Within r2SCAN+rVV10, LiLaS2 (P2/m) (no spin) is found to have a D_calc of 3.48 g cm⁻³ and a cohesive energy E_c of 5.06 eV atom⁻¹.
Within DFT-r2SCAN, Rh3BiH (Pm-3m) is found to have an intrinsic coherence length ξ_0 from r²SCAN of 473 nm, a r2SCAN London penetration depth λ_L in the clean limit of 70 nm, a r2SCAN product λ⟨ω²⟩ of EPC constant and mean square phonon frequency of 220 meV² and a logarithmic average phonon frequency ω_log of 15.0 meV.